First-principles data

Calculations on the reaction C5H14NSi* + H2O → SiMe3(NMe2) + OH* at a full inhibitor layer of (dimethylamino)trimethylsilane (bound by SiMe3(NMe2) → SiC5H14N* + ½ H2; 2.0 per nm²) on clean molybdenum (110) surface (in-plane cell area 1.54 nm²) with r²SCAN+rVV10 yield a net Bader charge of the reacting C atom at the TS of -1.26 e, a net Bader charge of the reacting N atom at the TS of -1.43 e, a net Bader charge of the reacting O atom at the TS of -1.21 e and a net Bader charge of the reacting H atom at the TS of 0.51 e. Calculations on the reaction Ru(tmm)(CO)3 → Ru(tmm)(CO)2* + CO* (Ru(tmm)(CO)3 = tricarbonyl(trimethylenemethane)ruthenium) at a full inhibitor layer of isopropanol (bound by iPrOH → C3H7O* + ½ H2; 3.8 per nm²), less one molecule per cell, on bare Ru(0001) (1.57 nm² cell) with r²SCAN+rVV10 (remark: an unconfirmed saddle; the inhibitors move aside, over an unknown barrier) yield a net Bader charge of the reacting C atom at the TS of 0.73 e.